Within OFR2, monoclinic AuSrSbSe₃ (space group P2₁/m, #11) is found to have an electronic density of states near the Fermi level (within about 0.4 eV) of 0.092 states/eV per atom.
A neutral Co-on-Fe antisite (6-fold site) in FeCo2 (space group R3m) (24-atom cell) was studied in PBEsol, where its electronic density of states near the Fermi level (within about 0.4 eV) equals 1.131 states/eV per atom, its spin polarization near the Fermi level equals -47.29 %, its net spin magnetization integrated over the cell equals 43.7 μB and its maximum site-projected spin moment equals 2.759 μB.
Within HSE06, tetragonal Mo₂W₄NbTa (space group P4̄m2, #115) is found to have an electronic density of states near the Fermi level (within about 0.4 eV) of 0.358 states/eV per atom.
orthorhombic Pd₂₅Nb₉Ge₂ (space group Immm, #71) (middle one of the dopant pairs) was studied in HISS, where its electronic density of states near the Fermi level (within about 0.4 eV) equals 0.358 states/eV per atom.
Within r2SCAN, a substitutional indium impurity at the tin site in monoclinic BiSn₂Ag (space group P2₁/m, #11) (sublattice concentration 1/12) is found to have an electronic density of states near the Fermi level (within about 0.4 eV) of 0.438 states/eV per atom.
A substitutional platinum impurity at the iridium site in tetragonal IrCrTi₂ (space group P4/mmm, #123) (sublattice concentration 1/8) was studied in PBEsol, where its electronic density of states near the Fermi level (within about 0.4 eV) equals 0.828 states/eV per atom, its spin polarization near the Fermi level equals -3.87 %, its net spin magnetization integrated over the cell equals 0.664 μB and its maximum site-projected spin moment equals 0.111 μB.
A neutral niobium antisite on the zirconium site (site 3 of 3) in monoclinic MoNbZr₆C₈ (space group C2/m, #12) (periodic cell with 48 atoms) was studied in optB88-vdW, where its electronic density of states near the Fermi level (within about 0.4 eV) equals 0.269 states/eV per atom.
Within vdW-DF-cx, a neutral Al interstitial in La2Rh4AlGe3 (space group P-4m2) (30-atom cell) is found to have an electronic density of states near the Fermi level (within about 0.4 eV) of 0.542 states/eV per atom.
Within GFN1-xTB (tight binding), a neutral sulfur vacancy defect (site 5 of 5) in monoclinic ReMo₃S₅Se₃ (space group Cm, #8) (periodic cell with 24 atoms) (remark: doubtful: it relaxed to a cell whose proportions differ from the given one's by over 8%) is found to have an electronic density of states near the Fermi level (within about 0.4 eV) of 0.406 states/eV per atom.
A substitutional hafnium impurity at the gallium site in Heusler GaCo₂Fe (sublattice concentration 1/8) was studied in PBEsol, where its electronic density of states near the Fermi level (within about 0.4 eV) equals 0.564 states/eV per atom, its spin polarization near the Fermi level equals -22.19 %, its net spin magnetization integrated over the cell equals 40.43 μB and its maximum site-projected spin moment equals 2.824 μB.
Within PBEsol, a substitutional tungsten impurity at the hafnium site in trigonal Ta₅HfC₆ (space group P3̄m1, #164) (sublattice concentration 1/4) is found to have an electronic density of states near the Fermi level (within about 0.4 eV) of 0.298 states/eV per atom.
tetragonal W₃Nb (space group P4₂/mmc, #131) was studied in PBEsol, where its electronic density of states near the Fermi level (within about 0.4 eV) equals 0.658 states/eV per atom.
Within PBEsol, Ta6C5 (space group C2/m) is found to have an electronic density of states near the Fermi level (within about 0.4 eV) of 0.314 states/eV per atom.
Within PBEsol, monoclinic CuAu₄Pd₃ (space group C2/m, #12) (remark: doubtful: the average over energy may be far from the value at the Fermi level itself, and can even change the other way) is found to have an electronic density of states near the Fermi level (within about 0.4 eV) of 0.550 states/eV per atom.
In substituting for Si in Zr2MoSi2 (space group P4/mbm) (1 in 12) was studied in MS-B86bl, where its electronic density of states near the Fermi level (within about 0.4 eV) equals 0.393 states/eV per atom.
Within r2SCAN+SOC, a neutral germanium self-interstitial in orthorhombic Sn₂GeSi (space group Ama2, #40) (periodic cell with 32 atoms) is found to have an electronic density of states near the Fermi level (within about 0.4 eV) of 0.151 states/eV per atom.
Within r2SCAN+rVV10, V3Al (space group Pm-3n) is found to have an electronic density of states near the Fermi level (within about 0.4 eV) of 1.214 states/eV per atom, a spin polarization near the Fermi level of -12.57 % and a maximum site-projected spin moment of 0.440 μB.
Within MS0, hexagonal SnHf₄C₂Se (space group P6̄m2, #187) is found to have an electronic density of states near the Fermi level (within about 0.4 eV) of 0.283 states/eV per atom.
A substitutional arsenic impurity at the silicon site in tetragonal WSi (space group P4/nmm, #129) (sublattice concentration 1/16) was studied in r2SCAN+SOC, where its electronic density of states near the Fermi level (within about 0.4 eV) equals 0.273 states/eV per atom.
A neutral Te vacancy in V3Te2 (space group I4/mmm) (25-atom cell) was studied in r2SCAN+D3(BJ), where its electronic density of states near the Fermi level (within about 0.4 eV) equals 0.723 states/eV per atom.
Within r2SCAN, a substitutional rhodium impurity at the cobalt site in cubic Co₂La (space group Fd3̄m, #227) (dopant: Rh, 25%) is found to have an electronic density of states near the Fermi level (within about 0.4 eV) of 0.839 states/eV per atom, a spin polarization near the Fermi level of -51.46 %, a net spin magnetization integrated over the cell of 3.11 μB and a maximum site-projected spin moment of 1.524 μB.
A substitutional niobium impurity at the zirconium site in rhombohedral Zr₂Mg₃ (space group R3̄m, #166) (sublattice concentration 1/14) was studied in TM, where its electronic density of states near the Fermi level (within about 0.4 eV) equals 0.799 states/eV per atom.
monoclinic IrLa₂Ca₂ (space group P2/m, #10) was studied in v2-sregTM, where its electronic density of states near the Fermi level (within about 0.4 eV) equals 0.956 states/eV per atom.
Within TPSS, cubic Au₇Ca (space group Fm3̄m, #225) is found to have an electronic density of states near the Fermi level (within about 0.4 eV) of 0.335 states/eV per atom.
Within r2SCAN, LaPd2O4 (space group I41/a) is found to have an electronic density of states near the Fermi level (within about 0.4 eV) of 0.540 states/eV per atom.
Within r2SCAN+D3(BJ)-ATM, LiRuO3 (space group Pnma) is found to have an electronic density of states near the Fermi level (within about 0.4 eV) of 0.637 states/eV per atom.
A neutral tantalum vacancy defect (site 2 of 2) in trigonal TiTa₂C₃ (space group P3̄m1, #164) (periodic cell with 48 atoms) was studied in r2SCAN+SOC, where its electronic density of states near the Fermi level (within about 0.4 eV) equals 0.251 states/eV per atom.
Ti substituting for Cr in WCr2 (space group Fd-3m) (1 in 16) was studied in HSE06, where its electronic density of states near the Fermi level (within about 0.4 eV) equals 0.796 states/eV per atom.
Within PBEsol, a substitutional gold impurity at the gallium site in tetragonal GaCu₂LaGe (space group I4mm, #107) (sublattice concentration 1/5) is found to have an electronic density of states near the Fermi level (within about 0.4 eV) of 0.423 states/eV per atom.
A neutral Ag vacancy in SrY2Ag2Al7 (space group C2/m) (36-atom cell) was studied in PBEsol, where its electronic density of states near the Fermi level (within about 0.4 eV) equals 0.445 states/eV per atom.
Within r2SCAN, a substitutional sodium impurity at the niobium site in rock-salt NbC (sublattice concentration 1/16) is found to have an electronic density of states near the Fermi level (within about 0.4 eV) of 0.346 states/eV per atom.
Bi substituting for Se in Zr3Se2Te4 (space group P-3m1) (1 in 8) was studied in LDA, where its electronic density of states near the Fermi level (within about 0.4 eV) equals 0.325 states/eV per atom.